Calculated properties

formula  symmetry  system  theory  remark  result
ThCr2Si2-type BaRu$_{2}$As$_{2}$  -  -  DFT (PBEsol)  -  density of states within about 0.2 eV of the Fermi level 0.348 states/eV per atom
MoTiCSi  R3m, #160  -  DFT (LDA)  -  density of states within about 0.2 eV of the Fermi level 0.774 states/eV per atom; mean Fermi velocity 3.371 10⁵ m/s
Nb6FeRh  Pm-3  -  r²SCAN+rVV10  -  density of states within about 0.2 eV of the Fermi level 0.646 states/eV per atom
AgPtAu$_{6}$  I4/mmm, #139  (110)-plane biaxial strain: +0.75%  OFR2  doubtful  density of states within about 0.2 eV of the Fermi level 0.307 states/eV per atom